Calculated properties

crystal & symmetry & system & functional & remark & result \\
\hline
Si₂N₂O & - & knocked-on nitrogen atom, sinoite, lattice axes ordered c < b < a, site with 3 bonds to Si, 200-atom cell, 0 K, primary knock-on directed roughly 3° off [100], 59° from the nearest bond direction, line passing 1.1 Å from the O atom 2.5 Å ahead, single MD trajectory, recoil energy 18.8 eV & HSE06 on r2SCAN geometries & not checked against measurements & trajectory maximum of E_pot − E_pot(perfect crystal) 15.39 eV \\
CF₃C(O)₂CHC(CF₃)O/Ir(100) adsorption system & - & - & rev-vdW-DF2 & - & net Bader charge of the adsorbate -1.55 e; work function shift on adsorption at 1 adsorbate per 1.86 nm² 0.28 eV; upper end of the adsorbate's harmonic vibrational spectrum 2998 1/cm \\
interstitial H near the interface of amorphous Al2O3 on bixbyite In2O3(001) & - & 1.2 Å into the amorphous Al2O3 from interface 1, bonded to 1 O at charge +1, bonded to 2 In at charge -1 & HSE06 & one site in one model & total spin moment in charge state 0 1 μ_B; IAO charge of the H atom, charge state 0 0.04 e; maximum Hirshfeld spin moment on a single atom (H), charge state 0 0.41 μ_B \\
orthorhombic molybdenum carbide (Mo₂C) & Pbcn & V solute, rich limits from the elemental reference phases or the onset of spontaneous vacancy formation, neglecting secondary compound phases & optB86b-vdW on r2SCAN geometries & not checked against measurements & equilibrium Ea for interstitial diffusion from the ground-state site, Mo-rich 5.50 eV; equilibrium Ea for interstitial diffusion from the ground-state site, C-rich 5.78 eV \\
reaction Ni(CH2CHCH2)(Cp)* → Ni(CH2CHCH)(Cp)* + H* on Al-terminated NiAl(100) & - & - & rev-vdW-DF2 & this method missed its lab check; the barrier may be too low, as DFT didn't follow the whole path & forward barrier Ea,fwd, referenced to the adsorbed reactant 0.78 eV; apparent activation barrier, referenced to the gas-phase reactant -2.91 eV \\
the aqueous cleavage of the Si-N bond of Si(NH2)(OH)2-NH2 (a cluster model of silicon nitride) by two HF & - & 3 further explicit waters, etchant at 1 mol/L, its parts already together, associative path & PBE0-D3(BJ)/SMD//B3LYP-D4 & this method missed its lab check; the change with temperature is unreliable; ωB97M-V's Si-N barriers are far below those from measured etch rates & log10 of the reaction rate per bond in 1/s from the Eyring equation at 80 °C with the preassociated etchant complex at 1 M 6.5 \\
elementary step CH₃CH₂OH* → CH₃CHOH* + H* on O-covered Mo(110) with 10.7 preadsorbed O atoms per nm² & - & A = 1.12 nm² & r2SCAN+rVV10//rev-vdW-DF2 & the same calculation in rev-vdW-DF2 missed its lab check on clean surfaces' barriers; the layer has a lower arrangement that the search missed & forward barrier Ea,fwd, referenced to the adsorbed reactant 1.27 eV; ETS(covered) − ETS(clean), both relative to the gas phase 0.31 eV \\
gas-phase addition W((CH₃)₃CN)2(N(CH₃)₂)2 + N₂H₄ -> W((CH₃)₃CNH)((CH₃)₃CN)(N(CH₃)₂)2(NH₂NH) & - & - & ωB97X-D3(BJ) & - & q(W) (Hirshfeld, reactant 1) 0.65 e; length of the hydrogen–nitrogen bond that reacts in the second reactant 1.02 Å; H–N Mayer bond order in the second reactant (reacting bond) 0.99 \\
HfO2/nitrided SiO2 on Si(001) & - & Hf atom (bonded to 5 O at 1.94 to 2.21 Å; 3.8 Å into the amorphous HfO2 from the SiO2/HfO2 interface nearest the channel's upper face) in a stack & PBEsol ΔSCF on HSE06 geometries & atoms' shifts narrowly missed their lab check; one small model of the interface; a final state kept from drawing electrons into an empty level; the frozen core made Hf's shifts 21% too large in test molecules & ΔBE(Hf 4f) vs. the amorphous HfO₂ interior mean -0.28 eV; initial-state Hf 4f CLS (vs. a-HfO₂ interior average) -0.35 eV; Hf 4f final-state shift vs. the mean BE inside the a-HfO₂ layer 0.07 eV \\
wurtzite AlN & P63mc & Li on Al's site next to interstitial H, charge +1, Cs symmetry, atom: the defect's H, with 1 N and 1 Li as neighbours & r2SCAN & the ground state's spin is unsure & ∠N–H–Li 167 deg; H...N separation to the closest acceptor toward which the N-H bond is directed 2.41 Å; N···N separation in the N–H···N contact with the nearest acceptor that the bond faces 3.27 Å; donor–hydrogen–acceptor angle for N–H and the nearest acceptor it faces (N) 142 deg \\
amorphous InGaZnO4 with 6.9 OH per nm² & - & band of the bend of OH bonded to two Zn (one mode per cell) at the reacting site after the step O-H* + TiCl4 → O-TiCl3* + HCl, 1.2 nm² cell & rev-vdW-DF2 & not checked against measurements; one small patch, and a learned potential made the glass; the product may have lower forms & per-cell infrared absorption intensity for light polarized normal to the surface 0.7 km/mol \\
amorphous In-Ga oxide (In:Ga = 1:2) & - & O atom (neighbours Ga at 1.88 Å (which has 5 O), In at 2.06 Å (6 O), In at 2.17 Å (6 O); 3.12 Å from the defect) at an O vacancy (charge 0; the missing O was bonded to 3 Ga; nearest metals Ga at 1.5 Å, Ga at 1.5 Å, Ga at 2.4 Å, Ga at 3.0 Å and Ga at 3.0 Å), 1 eV broadening, energy scale calibrated to ZnO's measured peak & r2SCAN with a full core hole & not checked against measurements; a learned potential made the glass & cross section at the 1st of 5 maxima in the O K-edge NEXAFS spectrum 0.81 Mb; O K-edge absorption cross section at the 2nd of 5 peaks 0.89 Mb; O K-edge absorption cross section at the 3rd of 5 peaks 0.77 Mb; O K-edge XAS peak cross-section (peak 4 of 5) 0.59 Mb; O K-edge XAS peak cross-section (peak 5 of 5) 0.53 Mb \\